Simulation summary

crystal; symmetry; system; functional; remark; result
diamond-cubic Ge; -; niobium at a substitutional site (NbGe), global-minimum configuration found for each charge state; HSE06; -; "transition level ε(0/-) measured from the VBM 0.14 eV; d(E_T − E_V)/dp, 0/-1 level 7 meV/GPa; rate of change with pressure of E_C − E_T for the (0/-1) level 44 meV/GPa"
monoclinic ZrO2; -; strontium–chlorine defect pair (SrZr–ClO), charge -2, spin 1/2, on the O site with 3 Zr at a mean 2.09 Å, about C1 symmetry, nucleus: Sr with 6 O at 2.28 to 2.52 Å and 1 Cl at 2.74 Å, part of the defect, 3.64 Å from the atom with the most spin; PBEsol on HSE06 geometries; -; "⁸⁷Sr quadrupole coupling e²Qq/h 54.4 MHz; atomic spin population (Voronoi partitioning) 0.001 electrons"
Al2O3(0001) (α phase, clean surface); -; "surface Al atom (bonded to 3 O, and to F of the adsorbate; 0.3 Å above the adsorbate-free surface's top heavy atom; Al-O 1.68 to 1.78 Å, Al-adsorbate F 1.89 Å) beside intact adsorbed SF4, surface concentration Γ = 0.73 nm⁻²"; r2SCAN on r2SCAN+rVV10 geometries; "partly dissociated, with a bond stretched by over 18%; at best metastable, as a reacted form is lower"; "ground-state Bader charge of Al 2.48 e; Bader charge on Al in the core-hole state, including the charge of the hole 2.96 e"
reaction Rh(C2H4)2(Cp)* → Rh(cyclo[CCHCHCHCH])(C2H4)2* + H* on Rh(100); -; -; harmonic transition-state theory on optB88-vdW//rev-vdW-DF2; "the same calculation in rev-vdW-DF2 missed its lab check on barriers; the barrier may be far too high, as the path may not begin at the reactant's lowest pose"; log10 of the reaction probability per gas-surface collision at 300 °C 0.0
Si(110) capped by a monolayer of H, one on each topmost Si; -; etch step Cl(g) → Cl (on the site's own Si), with the surface's Si-Si parted (the first reaction of Cl• near the Si-Si chain bond of (*Si)(*SiH)2SiCl), periodic surface cell, 1.25 nm² in area; HSE06-D3(BJ)//r2SCAN+rVV10 with a CCSD(T) cluster correction; "not checked against measurements; without the halogen atom's spin-orbit coupling"; E(product) − E(separated reactants) -1.51 eV
ordered PbZr0.5Ti0.5O3; R3m; interstitial chromium (Cr_{i}); r2SCAN; a lower state may be missing; "unpaired electron count at charge 0 2; on-site magnetic moment of Cr in the +1 charge state, integrated over the PAW sphere 2.92 μ_B"
CoSi2; Fm-3m; cleavage along a (111) plane doped with As at Si sites, fluorite prototype, 2.05 As/nm² or 1 per 4 primitive cells in the plane, uncharged cell, cleavage between planes with d = 1.53 Å, Si outermost on both fracture surfaces, As on the surface once the cleaved slab is relaxed; r2SCAN; -; "Bader charge on As -0.15 e; nearest As–Co separation 2.33 Å; vertical position of As with respect to the outermost host atom (positive outward) 0.28 Å"
β-Si3N4(0001) with 6.0 NH2 and 6.0 NH per nm²; -; "reaction Al-N-H* + Ti(NMe2)4 → Al-N-Ti(NMe2)3* + HNMe2 (next cycle's ligand exchange; following N-H* + AlMe3 → N-AlMe2* + CH4 and then N-AlMe2* + NH3 → N-AlMe(NH2)* + CH4 and then N-AlMe(NH2)* + NH3 → N-Al(NH2)2* + CH4; the grafted Al is bonded to one N and two NH2 of the surface), 1.50 nm² cell"; r2SCAN+rVV10; -; length of the newly formed Ti–N bond in the product 1.91 Å
m-HfO2; -; copper–lanthanum defect pair (Cu_{i}–La_{Hf}), overall spin moment 1 μB when the defect charge is +1, 0 μB when it is 0; DD-r2SCAN; "one vibration describes it poorly; such barriers missed their lab check, and real ones can be far lower"; "ΔE_b for electron capture, q = +1 (classical, from potential energy curves along the configuration coordinate) 1.67 eV; nonradiative electron capture barrier in the Marcus approximation, charge state +1 before capture 0.41 eV"
GaN(10-10) slab with each top Ga terminated by a single NH2 and each top N by a single H; -; "surface N atom (bonded to 2 H and Ga, and to Hf of the adsorbate; 0.1 Å above the adsorbate-free surface's top heavy atom; one of 2 alike) beside intact adsorbed HfCl4, surface concentration Γ = 1.01 nm⁻²"; r2SCAN+rVV10; -; "bond length d(N-H) 1.02 Å; bond length d(N-Ga) 1.93 Å; N(surface)-Hf(adsorbate) bond distance 2.31 Å"
HCHO adsorbed on Mo(110) precovered with 10.7 F per nm²; -; 1.12 nm² cell; rev-vdW-DF2; "this method missed its lab check on clean surfaces; the layer rearranges into a higher form than its reference, and a lower one may exist; the layer has a lower arrangement that the search missed"; "adsorbate binding energy (negative = attractive) -2.07 eV; shift in adsorption energy vs. the clean surface (positive if weaker) 0.32 eV"
non-crystalline In-Zn oxide of metal composition In:Zn = 1:1; -; "In atom (bonded to 5 O; to 6 O without the defect; 2.68 Å from the defect) at an O vacancy (charge +2; the missing O was bonded to 3 In and 1 Zn; nearest metals Zn at 1.8 Å, In at 2.5 Å, In at 2.7 Å, In at 2.7 Å and Zn at 3.0 Å)"; HSE06 on r2SCAN geometries; "such values missed their lab check, which had only other elements; a learned potential made the glass; includes a lasting rearrangement of the glass"; ¹¹⁵In nuclear quadrupole coupling constant (C_Q) -201 MHz
In-Ga-Zn oxide (amorphous, 1:4:1 metal atomic ratio); -; "O atom (of a hydroxyl; neighbours Ga at 1.89 Å (which has 5 O), Ga at 1.90 Å (4 O); H at 1.002 Å; 1.0 Å from the defect) at interstitial H (charge -1; as a hydroxyl; nearest metals Ga at 2.3 Å, Ga at 2.4 Å, Ga at 2.6 Å, Ga at 2.7 Å and Ga at 2.8 Å)"; r2SCAN ΔSCF; "a learned potential made the glass; metals trap two of the electrons, and in HSE06 such forms are almost never as stable as charge +1; includes a lasting rearrangement of the glass; without the cell's charged background, about 0.2 eV higher per unit of positive charge"; core-electron binding energy shift ΔCEBE of O 1s from the O mean in the defect-free film 1.71 eV
OH-terminated α-cristobalite SiO2(101) with 4.9 OH nm⁻² as single silanols; -; "reaction O-W(NtBu)2(NMe2)* + N2H4 → O-W(NtBu)2(NHNH2)* + HNMe2 (co-reactant's ligand exchange; following O-H* + W(NtBu)2(NMe2)2 → O-W(NtBu)2(NMe2)* + HNMe2; the grafted W is bonded to one O of the surface), simulation box cross-sectional area: 1.63 nm2"; transition-state theory on r2SCAN+rVV10; "this method missed its lab check on barriers; a higher saddle may lie on the way; a lower path may exist"; "log10 of the pseudo-first-order rate constant (s⁻¹) for reaction of a free site with the gas at 1 Torr and 100 °C -2.4; log10 of the pseudo-first-order rate constant (s⁻¹) for reaction of a free site with the gas at 1 Torr and 200 °C -1.6; log10 of the pseudo-first-order rate constant (s⁻¹) for reaction of a free site with the gas at 1 Torr and 300 °C -1.1; log10 of the pseudo-first-order rate constant (s⁻¹) for reaction of a free site with the gas at 1 Torr and 400 °C -0.7; log_10 k(100 °C) for barrier crossing by the adsorbed reactant (k in s⁻¹) -0.5; log_10 k(200 °C) for barrier crossing by the adsorbed reactant (k in s⁻¹) 2.4"
non-crystalline In-Zn oxide of metal composition In:Zn = 1:5; -; "Zn atom (bonded to 3 O and 1 H; to 4 O without the defect; 1.86 Å from the defect) at an O vacancy holding two H (charge 0; as two H on metals; the missing O was bonded to 4 Zn; nearest metals Zn at 1.7 Å, Zn at 2.0 Å, Zn at 2.1 Å, Zn at 2.6 Å and In at 3.1 Å)"; r2SCAN; "such values missed their lab check; a learned potential made the glass"; "QCC C_Q for Zn-67 30.5 MHz; electric field gradient asymmetry parameter 0.10"
reaction Pt(CH3)3Cp(g) → Pt(s) + 9/2 C(s) + 7/2 CH4(g); -; -; rev-vdW-DF2; this method missed its lab check, putting depositions too far uphill; "ΔE_elec of reaction -4.91 eV; ΔG_rxn (200 °C, each gas at 1 bar) -6.23 eV; ΔG_rxn (300 °C, each gas at 1 bar) -6.48 eV; ΔG_rxn (400 °C, each gas at 1 bar) -6.71 eV"